gaseous Ir(triaz)3, triaz: 1,3-diisopropyltriazenido / ωB97M-V//PBE0-D3(BJ) / multiplicity (2S + 1) of the ground state 1
the gas-phase dissociation W(CO)4(NH3) → W(CO)3(NH3) + CO / B2GP-PLYP-D3(BJ)//ωB97X-D3(BJ) (remark: not checked against measurements) / BDE(0 K) 1.91 eV
AlN(101̄0) surface passivated with one fluorine atom on every top-layer aluminum and one hydrogen atom on every top-layer nitrogen, etch step *AlF + *N + HF(g) + HF(g) → *AlF-F + *N-H + HF(g) (HF splitting its H-F bond over AlF and N, with a second HF as the proton's relay), A_cell = 0.93 nm² / HSE06-D3(BJ)//r²SCAN+rVV10 / calculated initial thin-slab band gap including surface states 6.05 eV / slab HOMO energy vs. vacuum before the reaction step -9.18 eV / pre-reaction lowest unoccupied energy level of the slab with respect to vacuum -3.14 eV / calculated E_LUMO − E_HOMO of the reacted thin slab (surface states counted, any gas product removed) 6.04 eV / slab HOMO energy vs. vacuum after reaction, with any gas-phase product removed -9.15 eV / bottom of the slab's unoccupied states relative to vacuum at the end of the step, with any evolved gas removed -3.10 eV
rutile GeO2 in P42/mnm, C on O's site / r²SCAN with HSE06 band edges (remark: a further charge may be stable) / highest stable charge state 0.00 e / lowest thermodynamically stable charge state -1 e